Simulation summary

formula  space group  functional  energy relative to the P2/m order [meV/atom]
ordered Ta0.5Nb0.5W  Pm  PET-OMat-S (machine-learned potential)  -0.091